Computed values

* Al substituting for Ni at the coincidence interface of Si-terminated NiSi2(111) with N-terminated TiN(111), most stable site, one solute atom per 0.88 nm², matched at 7:12 surface cells, rotated by 10.9°, TiN strained by -2.8% and -2.8%: r2SCAN (remark: an idealized interface, with no sites tried inside the TiN) distance between the aluminum solute and its closest nitrogen neighbor 1.97 angstrom, distance between the aluminum solute and its closest silicon neighbor 2.51 angstrom, atoms-in-molecules (AIM) charge of the Al solute atom 1.95 e, Hirshfeld magnetic moment of the Al solute 0.00 Bohr magnetons, Voronoi volume VV of solute Al 15.1 Å3
* Al replacing Si at the coincidence heterointerface of the tetragonal polymorph of WSi2, (110) face, and the N-terminated (111) face of TiN, most stable site, one solute atom per 0.71 nm², matched at 4:9 surface cells, rotated by 0.2°, TiN strained by 1.2% and 0.4%: r2SCAN (remark: an idealized interface, with no sites tried inside the TiN) distance between the aluminum solute and its closest nitrogen neighbor 1.93 angstrom, distance between the aluminum solute and its closest tungsten neighbor 2.52 angstrom, atoms-in-molecules (AIM) charge of the Al solute atom 2.28 e, Hirshfeld magnetic moment of the Al solute 0.00 Bohr magnetons, Voronoi volume VV of solute Al 12.9 Å3